Simulation summary

Within harmonic transition-state theory on RPBE//rev-vdW-DF2, the reaction MoO2Cl2* → MoOCl2* + O* on Mo(110) precovered with 10.7 Si per nm² (1.12 nm² cell) (remark: an adsorbed state may be short-lived; the barrier may be too high, as the path starts above the reactants' lowest state; the saddle has no imaginary mode on a rigid slab; the surface itself rearranges; may be too fast, as any rise to the separated fragments isn't counted) is found to have a log10 k_f(200 °C) in s⁻¹ of 6.5, a log10 k_f(300 °C) in s⁻¹ of 7.6 and a log10 k_f(400 °C) in s⁻¹ of 8.3.

Within harmonic transition-state theory on RPBE//rev-vdW-DF2, dissociation of adsorbed Ru(cyclo[CCHCHCHCH])(C2H5)(CO)2 into Ru(C2H5)(CO)2* and cyclo[CCHCHCHCH]* on Ru(10-15) is found to have a log10 k_f(200 °C) in s⁻¹ of 12.8, a log10 k_f(300 °C) in s⁻¹ of 12.9, a log10 k_f(400 °C) in s⁻¹ of 13.1 and a log10 of the site-normalized backward rate constant in s⁻¹ at unit coverages, 300 °C of 3.6.

Within harmonic transition-state theory on rev-vdW-DF2, RhF5* dissociation to RhF4* + F* at the (111) surface of rhodium (remark: this method missed its lab check on barriers) is found to have a log10 k_f(200 °C) in s⁻¹ of 9.1, a log10 k_f(300 °C) in s⁻¹ of 9.9, a log10 k_f(400 °C) in s⁻¹ of 10.4 and a log10 of the site-normalized backward rate constant in s⁻¹ at unit coverages, 300 °C of 3.1.